Calculated properties

Q: What does r2SCAN (VASP) give for Zr_Si at the (0001) I3 (T2) stacking fault in Si [P63/mmc, hexagonal] (charge 0)?
A: The relaxation volume (far from the fault) is 5.4 Å³.

Q: What does ωB97X-D3(BJ) give for gaseous Zn(Me-amd) (name: (N,N'-dimethylacetamidinato)zinc)?
A: The Hirshfeld charge on the Zn atom is 0.24 e, the Hirshfeld charge on the N,N'-dimethylacetamidinato ligand is -0.24 e, the Hirshfeld spin population on the Zn atom is 0.85 and the Hirshfeld spin population on the N,N'-dimethylacetamidinato ligand is 0.15.

Task: estimate the r2SCAN meta-GGA result for a Zn atom (bonded to 4 O at 1.95 to 2.08 Å) in In-Ga-Zn oxide (amorphous, 3:1:2 metal atomic ratio) (defect-free, quenched sample 1) (remark: such values missed their lab check; a learned potential made the glass).
Answer: quadrupole coupling C_Q of ⁶⁷Zn -17.7 MHz and field-gradient asymmetry η 0.56

Q: What does B2GP-PLYP-D3(BJ)//ωB97X-D3(BJ) give for the gas-phase dissociation Sn(iPr)(NMe2) → Sn(NMe2) + iPr (remark: not checked against measurements)?
A: The bond dissociation energy at 0 K is 2.06 eV.

Task: estimate the RPBE//rev-vdW-DF2 result for CH2NH on Ru(10-11) (remark: the same calculation in rev-vdW-DF2 missed its lab check on binding energies).
Answer: harmonic free energy of adsorption at 10 Pa (200 °C) -0.16 eV, harmonic free energy of adsorption at 10 Pa (300 °C) 0.12 eV and harmonic free energy of adsorption at 10 Pa (400 °C) 0.39 eV

Task: estimate the HISS result for a dangling bond of C3≡Si• type near the SiO2/4H-SiC(1-100) interface (0.3 Å into the 4H-SiC from interface 2, total charge 0, reaction: Si• + H2 → Si-H + H) (remark: one path at one site in one model; the same calculation in HSE06 missed its lab check).
Answer: forward barrier 0.70 eV

Q: What does RPBE//rev-vdW-DF2 give for the step in which adsorbed CH2CHC and adsorbed O react to give adsorbed CHCHC and adsorbed OH on Ir(211) (remark: not checked against measurements)?
A: The reaction energy (each species adsorbed separately) is -0.30 eV.

Task: estimate the r2SCAN + transition-state theory with r2SCAN vibrations result for V_Hf in HfAl [Cmcm, orthorhombic] (remark: this method missed its lab check on diffusion in compounds; uses lower magnetic states in which it wasn't relaxed).
Answer: log10 of the defect's own diffusion coefficient in cm²/s at 300 °C (along a) -18.4

Q: What does HSE06 hybrid DFT give for a vacancy of O in monoclinic ZrO2 [P21/c] (on the O site with 4 Zr neighbours at a mean 2.21 Å, net spin 1 μB at charge +1 and 0 μB at charge 0, in a metastable form at charge +1) (remark: the host also self-traps holes; such barriers missed their lab check, and real ones can be far lower)?
A: The classical capture barrier from the configuration-coordinate curves (hole capture at charge 0) is 2.36 eV and the Marcus capture barrier (hole capture at charge 0) is 2.20 eV.

Q: What does ωB97M-V//ωB97X-D3(BJ) give for gaseous PbMe4 (name: tetramethyllead) (remark: the ion is at best metastable)?
A: The C 2p share of the extra electron's orbital in the relaxed anion is 39 %, the Pb 6p share of the extra electron's orbital in the relaxed anion is 23 %, the Pb 6s share of the extra electron's orbital in the relaxed anion is 19 %, the C 2s share of the extra electron's orbital in the relaxed anion is 9 %, the H 1s share of the extra electron's orbital in the relaxed anion is 4 % and the share of the extra electron's orbital in the relaxed anion that lies outside the free atoms' occupied shells is 5 %.

Q: What does r2SCAN+rVV10 give for wurtzite AlN with Ca on 16.7% of the cation sites and Si on 16.7% of the cation sites (stress-free, one quasi-random Al32Ca8Si8N48 cell)?
A: The static permittivity perpendicular to c (at fixed strain) is 9.11 and the static permittivity along c (at fixed strain) is 10.88.

Task: estimate the DFT (PBEsol) result for polar orthorhombic (Pca21) Hf0.5Zr0.5O2 with Gd on 3.12% of the cation sites and F on 1.56% of the anion sites (stress-free, one quasi-random Zr16Hf15GdO63F cell, single domain, axis 1 the long one and 3 along the polarization as counted from fluorite) (remark: not checked against measurements).
Answer: elastic constant C44 84 GPa, elastic constant C55 85 GPa and elastic constant C66 122 GPa